Simulation summary

We ran HSE on the Zr$_{2}$O(11-20) surface (P-3m1) (t$_{film}$ = 4.9 Å) and found that its computed E$_{g}$ is 0.00 eV. We ran HSE on Pb$_{3}$TeO$_{4}$I$_{2}$ (C2) and found that its computed max. energy gap near E$_{F}$ is 2.597 eV and its computed ε(lowest unoccupied) − ε(highest occupied) is 2.597 eV.